[r²SCAN] SrCuSb [P63/mmc], neutral Cu vacancy, 24-atom cell, from the pure elements: energy of formation = 0.24 eV